TiNi$_3$Al$_4$(100) slab in I4/mmm, no. 139, 9.7 Å film by hybrid DFT (HSE06) => density of electronic states g(E) within roughly 0.2 eV on either side of the Fermi level 0.331 states/eV per atom, spin polarization ratio near the Fermi energy -10.20 %, maximum spin magnetic moment on a single atom 1.526 Bohr magnetons
BaWN$_3$(010) slab in C2/m, no. 12, 5.8 Å film by hybrid DFT (HSE06) => computed minimum vertical band gap 1.633 eV
LiNbO3-type MgTiO3 in R3c by hybrid DFT (HSE06) => computed largest eigenvalue gap in the neighborhood of the Fermi level 5.038 eV, computed gap between the highest occupied and lowest unoccupied levels 5.038 eV [experiment: MgTiO3 (geikielite, R-3): band gap 3.7 eV]
LaNiSb in P6$_3$/mmc, no. 194, Pb substituting for Sb, 1 in 8 by mBEEF (remark: doubtful: it includes the strain energy of another functional's geometry) => substitution energy E$_{sub}$ 1.4 eV